Calculated properties

CuHgTlTe3 (space group Cm)
functional: vdW-DF-cx
formation energy per atom: 0.0 eV/atom

tetragonal ordered Mg₀.₂₅Cd₀.₅Hg₀.₂₅S (space group I-42m)
functional: r²SCAN
formation energy per atom: -0.9 eV/atom

HfS2 (space group Pbca)
functional: HSE06
remark: doubtful: it includes the strain energy of another functional's geometry
formation energy per atom: -1.6 eV/atom

rhombohedral Li₂RuCl₆ (space group R-3)
functional: PBEsol
remark: doubtful: it includes the strain energy of another functional's geometry
formation energy per atom: -1.1 eV/atom

orthorhombic TiMoCSi (space group Pmm2)
functional: PET-MAD-S 1.6 (machine-learned potential)
formation energy per atom: -0.3 eV/atom

cubic Ca₆GeO₈ (space group Fm-3m)
functional: PBEsol
formation energy per atom: -2.8 eV/atom

tetragonal MgNbPt₂ (space group P4/mmm)
functional: HSE06
formation energy per atom: -0.9 eV/atom

tetragonal WPtRu (space group P4/nmm)
functional: r²SCAN
formation energy per atom: -0.1 eV/atom

orthorhombic In₃Ga₃PAs₅ (space group Pmm2)
functional: HSE06
formation energy per atom: -0.4 eV/atom

tetragonal Cu₃PtGa₄ (space group P4/mmm)
functional: LDA
remark: doubtful: it includes the strain energy of another functional's geometry
formation energy per atom: -0.1 eV/atom

KBa2AgBr6 (space group R3)
functional: r2SCAN+SOC
formation energy per atom: -2.0 eV/atom

rhombohedral ScFeB₂O₆ (space group R-3)
functional: r²SCAN
remark: not the ground state
formation energy per atom: -2.7 eV/atom

triclinic ordered Sr₁.₅Ca₀.₅N₂H (space group P1)
functional: BEEF-vdW
formation energy per atom: -0.6 eV/atom

trigonal ordered YCuGe₀.₅Sn₀.₅ (space group P3m1)
functional: SCAN
formation energy per atom: -0.8 eV/atom

K3NaN4Cl2 (space group Cm)
functional: r²SCAN
formation energy per atom: -0.9 eV/atom

tetragonal Ti₂Pt₂NiCuZn₂ (space group P-4m2)
functional: HSE06
formation energy per atom: -0.6 eV/atom

monoclinic ordered Sn₀.₅Si₀.₅O₂ (space group P2/c)
functional: PBEsol
formation energy per atom: -2.2 eV/atom

BeCuAgGeTe4 (space group I-4)
functional: PBEsol
formation energy per atom: -0.1 eV/atom

monoclinic RbNa₂Sc₃Te₆ (space group Cm)
functional: PET-OMAD-S (machine-learned potential)
formation energy per atom: -1.2 eV/atom

tetragonal SnO₂ (space group I4/m)
functional: SevenNet-0+D3(BJ) (machine-learned potential)
formation energy per atom: -1.7 eV/atom
measured: SnO2 (rutile, P42/mnm): formation enthalpy = -138.8 kcal/mol

rhombohedral ordered Cd₀.₂Hg₀.₄Zn₀.₄Te (space group R3m)
functional: r2SCAN+SOC
remark: doubtful: it includes the strain energy of another functional's geometry
formation energy per atom: -0.4 eV/atom

rhombohedral MgB₂GeO₆ (space group R-3)
functional: RPA@r2SCAN
formation energy per atom: -2.5 eV/atom

tetragonal ZrAlN₂ (space group I4₁/amd)
functional: PET-OMat-S (machine-learned potential)
formation energy per atom: -1.3 eV/atom

Y2Ni2Cu (space group Immm)
functional: PET-OMat-S (machine-learned potential)
formation energy per atom: -0.4 eV/atom

In2Ga3P2Bi3 (space group R3m)
functional: PBEsol
formation energy per atom: 0.0 eV/atom

Hf2VS2Se3Te (space group Cm)
functional: HSE06+D3(BJ)
formation energy per atom: -1.2 eV/atom

Al2IBr (space group C2/m)
functional: LDA
remark: doubtful: it includes the strain energy of another functional's geometry
formation energy per atom: -0.6 eV/atom

monoclinic Ag₂HgGeS₂Se₂ (space group C2)
functional: r²SCAN
formation energy per atom: -0.3 eV/atom

tetragonal VCuGa₂ (space group P4/mmm)
functional: HSE06
formation energy per atom: -0.2 eV/atom

tetragonal Hf₄Al (space group I4/m)
functional: HSE06
formation energy per atom: -0.1 eV/atom

orthorhombic Cd₇S₄Te₃ (space group Imm2)
functional: PET-MAD-S 1.6 (machine-learned potential)
formation energy per atom: -0.7 eV/atom

LuLiSSe (space group R-3m)
functional: PBEsol
formation energy per atom: -1.7 eV/atom